GeCN3H6I3 (space group P2_1/c) by r2SCAN+rVV10 => theoretical density 3.37 g cm⁻³, energy relative to competing phases 30 meV/atom, cohesive energy 3.54 eV per atom
Ca1 Ir1 Sn1 (space group Pnma) by DFT (r2SCAN) => theoretical density 8.94 g cm⁻³, energy relative to competing phases 1 meV/atom, cohesive energy 4.80 eV per atom, electronic density of states at the Fermi level N(EF) 0.52 per eV per atom
Ge2 Mg1 O5 (space group P-1) by r2SCAN+rVV10 => theoretical density 5.16 g cm⁻³, energy relative to competing phases 34 meV/atom, cohesive energy 5.21 eV per atom
ZnSb2Te4 (space group R-3m) by r2SCAN+D4 => theoretical density 6.42 g cm⁻³, energy relative to competing phases 80 meV/atom
FeSb3O7 (space group C2221) by r2SCAN+rVV10 => theoretical density 6.41 g cm⁻³, energy relative to competing phases 232 meV/atom, cohesive energy 4.37 eV per atom
Pb1 Po1 (space group Fm-3m) by r2SCAN+rVV10 => theoretical density 9.54 g cm⁻³, energy relative to competing phases -143 meV/atom, cohesive energy 3.11 eV per atom [experiment: density = 9.6 g/cm³ (halite)]
Mg2AuAl (space group Cmcm) by DFT (r2SCAN) => theoretical density 6.12 g cm⁻³, cohesive energy 2.98 eV per atom, electronic density of states at the Fermi level N(EF) 0.29 per eV per atom
Ho3 Tl1 (space group Pm-3m) by DFT (r2SCAN) => theoretical density 10.50 g cm⁻³, electronic density of states at the Fermi level N(EF) 0.66 per eV per atom
Rh1 Se16 W7 (space group Amm2) by r2SCAN+rVV10 => theoretical density 8.84 g cm⁻³, energy relative to competing phases 90 meV/atom, cohesive energy 5.01 eV per atom, electronic density of states at the Fermi level N(EF) 0.10 per eV per atom
Pd2 Rh1 (space group I4/mmm) by DFT (r2SCAN) => theoretical density 11.87 g cm⁻³, energy relative to competing phases 50 meV/atom, cohesive energy 4.50 eV per atom, electronic density of states at the Fermi level N(EF) 0.75 per eV per atom
Nb4W5 (space group I4/mmm) by DFT (r2SCAN) => theoretical density 14.28 g cm⁻³, energy relative to competing phases 19 meV/atom, cohesive energy 7.33 eV per atom, electronic density of states at the Fermi level N(EF) 0.52 per eV per atom
Na2MgPb (space group P63/mmc) by optB86b-vdW => theoretical density 4.04 g cm⁻³, energy relative to competing phases -18 meV/atom, electronic density of states at the Fermi level N(EF) 0.05 per eV per atom